half-Heusler SnPtMn (space group F4̄3m), iridium substitutional on platinum (Ir_Pt), x_Ir = 12.5%
functional: PBEsol
lattice constant a: 6.114 Å
mean distance from the doped site to its 8 nearest neighbours: 2.622 Å
change in volume per atom: -0.262 %

MgCNi3 (space group R-3m)
functional: PBE
lattice constant a: 5.400 Å
lattice constant c: 6.615 Å

Ba3SrMo4O16 (space group P1), N substituting for O (site 16 of 16), 1 in 32
functional: r2SCAN
lattice constant a: 5.564 Å
lattice constant b: 7.423 Å
lattice constant c: 10.84 Å
mean distance from the doped site to its nearest neighbour: 1.839 Å
change in volume per atom: 0.353 %

trigonal WNbSSe₃ (space group P3m1), vanadium substitutional on tungsten, 1 of 4 replaced
functional: r²SCAN+D3(BJ)
lattice constant a: 3.354 Å
lattice constant c: 12.69 Å
mean distance from the doped site to its 6 nearest neighbours: 2.496 Å
change in volume per atom: -0.013 %

rhombohedral LiTlIBr (space group R3m)
functional: PBEsol
lattice constant a: 4.252 Å
lattice constant c: 22.75 Å
density: 5.847 g/cm³
mean distance to the nearest neighbour: 2.973 Å
mean distance from Tl to its 6 nearest neighbours: 3.336 Å

hexagonal GaInS₂ (space group P6̄m2)
functional: r²SCAN+D3(BJ)
lattice constant a: 3.718 Å
lattice constant c: 15.96 Å

Ga2TeSe (space group P3m1), As substituting for Se (site 2 of 4), 8.33% As
functional: PBE+D3(BJ)
lattice constant a: 3.942 Å
lattice constant c: 32.19 Å
mean distance from the doped site to its 3 nearest neighbours: 2.461 Å
change in volume per atom: -0.768 %

LiAuF6 (space group R-3), Ni substituting for Au, 1 in 4
functional: r2SCAN
remark: doubtful
lattice constant a: 4.933 Å

hexagonal Ge₃Si₃N₈ (space group P6̄), boron substitutional on germanium (B_Ge), 1 of 6 replaced
functional: PBE
lattice constant a: 7.832 Å
lattice constant c: 2.983 Å
mean distance from the doped site to its 4 nearest neighbours: 1.617 Å
change in volume per atom: -3.887 %

orthorhombic Zn₂CuNi (space group Pmmm), palladium substitutional on nickel (Pd_Ni), doped at 1 in 8, biaxially strained by -2.4% in the (010) plane (tetragonal {001})
functional: PBE
lattice constant a: 2.633 Å
lattice constant b: 3.601 Å
lattice constant c: 5.303 Å
mean distance from the doped site to its 12 nearest neighbours: 2.646 Å
change in volume per atom: 1.195 %

rutile TiO₂ (space group P4₂/mnm)
functional: LDA
lattice constant a: 4.555 Å
lattice constant c: 2.923 Å
density: 4.375 g/cm³
mean distance to the nearest neighbour: 1.932 Å
shortest distance between two atoms: 1.932 Å
experiment: a = 4.584, c = 2.953 Å (rutile), density 4.25 g/cm³ (rutile)

trigonal AlIn₂P₂As (space group P3m1), silicon substitutional on arsenic (Si_As), 1 of 4 replaced
functional: r2SCAN
lattice constant a: 4.091 Å
lattice constant c: 10.19 Å
mean distance from the doped site to its 4 nearest neighbours: 2.552 Å
change in volume per atom: -0.449 %